Calculated properties

According to DFT-LDA, hexagonal MnPtGa (P63/mmc) (spins alternating (0001) planes) has a density of states within about 0.4 eV of the Fermi level of 0.610 states/eV per atom and a largest spin moment on one atom of 3.489 μB.